C15 ZrZn2 (space group Fd-3m), neutral Zn-on-Zr antisite defect, 24-atom supercell by AM05 => density of states within about 0.4 eV of the Fermi level 0.753 states/eV per atom
Si2CGe (space group Pmm2), P substituting for Si (next to 4 Ge), 12.5% P-doped by revTPSS => density of states within about 0.4 eV of the Fermi level 0.208 states/eV per atom
SnSi3 (space group R-3m), neutral Si-site vacancy (next to 1 Si and 3 Sn), 32-atom supercell by WC => density of states within about 0.4 eV of the Fermi level 0.178 states/eV per atom
WMoSi4 (space group Cmme) by GGA-PBE => density of states within about 0.4 eV of the Fermi level 0.119 states/eV per atom
PtMoSe3Te (space group P3m1), I substituting for Te, substitution level 1/4 by rev-vdW-DF2 => density of states within about 0.4 eV of the Fermi level 0.514 states/eV per atom
Cd2SnS2Se (space group I4mm) by r²SCAN (remark: doubtful) => density of states within about 0.4 eV of the Fermi level 0.113 states/eV per atom
W3Ge2Si4 (space group I4/mmm) by GGA-PBEsol => density of states within about 0.4 eV of the Fermi level 0.194 states/eV per atom
L12 Fe3Ge, neutral Ge-site vacancy, 32-atom supercell by GGA-PBE => density of states within about 0.4 eV of the Fermi level 0.723 states/eV per atom, spin polarisation near the Fermi level -38.77 %, net spin moment of the cell 54.09 μB, largest spin moment on one atom 2.351 μB
NbWSe4 (space group P-6m2), Ta substituting for Nb, 1 in 4 by rev-vdW-DF2 => density of states within about 0.4 eV of the Fermi level 0.392 states/eV per atom
shandite-type Ni3Sn2S2 (space group R-3m), P substituting for S, 25% P by GGA-PBE => density of states within about 0.4 eV of the Fermi level 0.546 states/eV per atom
YAlSi (space group Cmcm) by GGA-PBEsol => density of states within about 0.4 eV of the Fermi level 0.302 states/eV per atom
MnP-type NiSi (space group Pnma) by DFT-LDA => density of states within about 0.4 eV of the Fermi level 0.270 states/eV per atom
Fe3Co3O8 (space group R-3m) by PW91 => density of states within about 0.4 eV of the Fermi level 0.655 states/eV per atom, spin polarisation near the Fermi level -88.97 %, largest spin moment on one atom 2.301 μB
CrN (space group I4/mmm) by r2SCAN+rVV10 (remark: doubtful) => density of states within about 0.4 eV of the Fermi level 0.099 states/eV per atom
body-centered tetragonal In, substitutional Ge, substitution level 1/27 by DFT-LDA => density of states within about 0.4 eV of the Fermi level 0.397 states/eV per atom
Pt2GeSi (space group Pm), neutral Si interstitial, 32-atom supercell by optB88-vdW => density of states within about 0.4 eV of the Fermi level 0.319 states/eV per atom
TaMoN2 (space group P-6m2), neutral Ta-on-Mo antisite defect, 36-atom supercell by DFT-LDA => density of states within about 0.4 eV of the Fermi level 0.396 states/eV per atom
TaWTe4 (space group P-6m2), Sb substituting for W, substitution level 1/4 by rev-vdW-DF2 => density of states within about 0.4 eV of the Fermi level 0.598 states/eV per atom
TiSTe (space group P3m1), neutral Te-on-Ti antisite defect, 27-atom supercell by DFT-LDA => density of states within about 0.4 eV of the Fermi level 0.453 states/eV per atom
C2As2Te (space group P-3m1) by DFT-LDA => density of states within about 0.4 eV of the Fermi level 0.236 states/eV per atom
Cr3Si-type Nb3Al, neutral Nb-site vacancy, 32-atom supercell by GGA-PBEsol => density of states within about 0.4 eV of the Fermi level 1.131 states/eV per atom
PbSi3C3Sn, two-dimensional (2D) nanosheet by r²SCAN (remark: doubtful) => density of states within about 0.4 eV of the Fermi level 0.200 states/eV per atom
TaNb3AsP3 (space group Pmm2), neutral Nb vacancy (next to 6 P), 32-atom cell by GGA-PBE => density of states within about 0.4 eV of the Fermi level 0.418 states/eV per atom
TaNbP2 (space group Imm2) by GGA-PBE => density of states within about 0.4 eV of the Fermi level 0.245 states/eV per atom